{"compound": "Co", "space_group": "P6₃/mmc", "system": "(0001) cleavage with He occupying interstitial sites on the fracture plane, 1 He per 4 primitive in-plane unit cells (planar density 4.78 × 10¹⁴ cm⁻²), electrically neutral cell, fracture plane between layers initially 1.98 Å apart", "method": "r²SCAN on rescaled PBEsol geometries", "remark": "not checked against measurements", "change in the relaxed work of separation per He atom (its segregation energy from the crystal to the new surface, negative if it embrittles) [eV]": -4.76, "relative change in the relaxed work of separation (from the pure crystal's) [%]": -82.5, "relaxed work of separation (both faces together) [J/m²]": 0.769}